Formula, System, Functional, Remark, ΔE_seg vs. mid-slab site (< 0 if segregation is favored) [eV per Al]
"substrate-free ZrO2 film 6 cation layers thick, cut parallel to the (001) plane of the antipolar Pbca crystal", "indexed on a 10.1 × 5.3 × 5.1 Å cell, clean surfaces, 1 Al substituting for Zr and 1 interstitial H per 53 Å² cell, dopants in the surface cation layer", LDA on r²SCAN+rVV10 geometries, the same calculation in r2SCAN+rVV10 missed its lab check; includes a lasting rearrangement of the host with the dopants in the middle; includes a rearrangement of a face with the dopants in the middle, -1.744